Calculations on selenium-doped BAs (F-43m) with a dopant concentration of 5.7×10²⁰ atoms/cm³ (1.56% of the arsenic replaced) (periodic neutral impurities, r2SCAN lattice of the undoped host, spin-orbit coupling neglected) with TASK on r²SCAN geometries (remark: not checked against measurements) yield a dopant scattering potential for electrons (rms matrix element times cell volume, between states 0.66 Å⁻¹ apart and 0.01 eV from the band edge) of 7 eV Å³.
With r2SCAN meta-GGA, we obtain for fluorine interstitial defect in a-Ga-Zn-O, Ga/Zn = 2/1 (charge state -1, fluoride ion, bond lengths F–Ga 1.89 Å and F–Zn 2.16 Å) (remark: a learned potential made the glass) a highest harmonic wavenumber of the defect's atoms, with the host held of 432 cm-1 and a Bader charge of that F of -0.80 e.
With ωB97M-V/SMD//B3LYP-D4, we obtain for F⁻(aq) with NH<sub>4</sub>⁺(aq) cleaving the Si-Si bond of SiHF-Si on an edge of a ten-atom silicon cluster capped with H modelling a (100) surface (microsolvated by 3 additional H2O, c(preassociated etchant) = 1 mol/L, competing associative path, not the lowest path found) (remark: this method missed its lab check; rough, as a constrained structure stands in for a saddle) a Gibbs energy barrier at 25 °C (largest rise from the reactants or any minimum reached first) of 60.3 kJ/mol.
Calculations on an O atom (bonded to 2 Ga and 1 Zn; 3.21 Å from the defect) at an O vacancy (charge +2; the missing O was bonded to 2 Ga and 1 Zn; nearest metals Ga at 1.8 Å, Zn at 2.5 Å, Ga at 2.6 Å, Ga at 2.7 Å and Ga at 3.4 Å) in amorphous gallium-zinc oxide (1:1 Ga:Zn) with LAK on r²SCAN geometries (remark: such values missed their lab check; a learned potential made the glass; includes a lasting rearrangement of the glass) yield a quadrupole coupling C_Q of ¹⁷O of 4.41 MHz.